Computed values

the reaction CH3CH2I* → CH2CH2I* + H* on Ir(111) precovered with 1.9 (EtCp) per nm², 1.61 nm² cell / rev-vdW-DF2 (remark: not checked against measurements) / ΔE_r (each adsorbed species calculated separately) 0.04 eV
bare TiN film surface, (100) orientation, reaction MgCp2 → Mg(C5H5)* + C5H5* (dissociative adsorption), 1.16 nm² surface cell / rev-vdW-DF2//r2SCAN+rVV10 (remark: not checked against measurements; a structure isn't fully relaxed) / reaction energy relative to the separated reactants -0.79 eV
GaN(0001) with Cl at three quarters of a monolayer relative to the top Ga layer, ligand transfer Cl* + HCOOH → HCOO* + HCl, which hands HCOO to a top Ga atom (originally bonded to 3 N and 2 Cl), 1.05 nm² surface cell / HSE06-D3(BJ)//r2SCAN+rVV10 (remark: not checked against measurements; other bonds change too; the polar slab has an unscreened field; the product has a lower form) / energy change of reaction, separated reactants to products after desorption 0.56 eV
the reaction N2H4* → 2 NH2* on Ru(0001) precovered with 2.9 CH2CHCH2 per nm², 1.02 nm² cell / RPBE//rev-vdW-DF2 (remark: not checked against measurements) / ΔE_r (each adsorbed species calculated separately) -1.73 eV
fluorinated α-Al2O3(0001), with 15.3 F per nm², ligand transfer F* + Al(C2H5)3 → C2H5* + AlF(C2H5)2, which hands C2H5 to a top Al atom (originally bonded to 3 O and 3 F), 1.37 nm² cell / rev-vdW-DF2//r2SCAN+rVV10 (remark: not checked against measurements; a surface atom is also pulled from its site; the product has a lower form) / energy change of reaction, separated reactants to products after desorption 1.75 eV / E_des(product) 1.63 eV
decomposition of adsorbed Ru(cyclo[CH2CHCHCHCHCH]) to an adsorbed ruthenium atom and adsorbed cyclo[CH2CHCHCHCHCH] on the RuAl(110) surface terminated by both aluminum and ruthenium / RPBE//rev-vdW-DF2 (remark: this method puts whole depositions too far uphill; an adsorbate's ring lies on the surface, and has nearly left its metal) / ΔE_r (each adsorbed species calculated separately) 0.34 eV
reaction SiHCl3* → SiHCl2* + Cl* on Co/Si-terminated CoSi(100) precovered with 1.9 (Cp) per nm², surface cell area 1.56 nm² / r2SCAN+rVV10//rev-vdW-DF2 (remark: not checked against measurements; the slab's lower magnetic state isn't used) / ΔE_r (each adsorbed species calculated separately) -1.51 eV
bond-breaking step CH2C(C)CH* → CH2CC* + CH* on the Al/Cu-terminated (101) slab of θ-CuAl2 / optB88-vdW//rev-vdW-DF2 (remark: not checked against measurements) / ΔE_r (each adsorbed species calculated separately) 0.66 eV
bond scission in adsorbed SiH2OCH(CH3)2 yielding SiHOCH(CH3)2* + H* on the Si/Ti-terminated (131) plane of the C54 polymorph of TiSi2 (Miller indices for a < b < c) / RPBE//rev-vdW-DF2 (remark: not checked against measurements) / ΔE_r (each adsorbed species calculated separately) 0.11 eV
splitting of surface-bound CH3CHCHC into surface-bound CH2CHCHC and one hydrogen adatom on the nickel/silicon-terminated (010) face of NiSi (b the shortest axis, c the longest) / RPBE//rev-vdW-DF2 (remark: not checked against measurements) / ΔE_r (each adsorbed species calculated separately) 0.15 eV
Ni(PF3)* ⟶ Ni* + PF3* dissociation on the Al-terminated (10-11) facet of Ni2Al3 / RPBE//rev-vdW-DF2 (remark: this method puts whole depositions too far uphill; an adsorbate has partly split) / ΔE_r (each adsorbed species calculated separately) 0.01 eV
dissociation of adsorbed HCOOH into adsorbed HCOO and H on (CH3)3CN-precovered Mo(110) (2.9 (CH3)3CN per nm²), surface cell area 1.75 nm² / r2SCAN+rVV10//rev-vdW-DF2 (remark: not checked against measurements) / ΔE_r (each adsorbed species calculated separately) -1.54 eV
reaction of adsorbed Cp with adsorbed atomic O to form adsorbed cyclo[CCHCHCHCH] and adsorbed OH on Cu(111) / RPBE//rev-vdW-DF2 (remark: not checked against measurements) / ΔE_r (each adsorbed species calculated separately) 0.62 eV
decomposition of chemisorbed or physisorbed Hf(NH3)Br to surface-bound Hf(NH3) and Br on Hf/N-terminated HfN(100) / rev-vdW-DF2 (remark: this method puts whole depositions too far uphill) / ΔE_r (each adsorbed species calculated separately) 0.61 eV
splitting of adsorbed SiBrCl3 into adsorbed SiBrCl2 and one chlorine adatom on the silicon-terminated (210) face of HfSi (axis lengths b < c < a) / RPBE//rev-vdW-DF2 (remark: not checked against measurements) / ΔE_r (each adsorbed species calculated separately) -1.89 eV
α-cristobalite SiO2(101) slab terminated by 4.9 single Si–OH groups per nm² of surface, etch step (*O)3SiF + SF4(g) → (*O)2SiF2 + *OSF3 (SF4 breaking the Si-O back bond), 1.63 nm² surface cell / rev-vdW-DF2//r2SCAN+rVV10 (remark: not checked against measurements) / relative energy of the product at the best site found (separated reactants as zero) 0.28 eV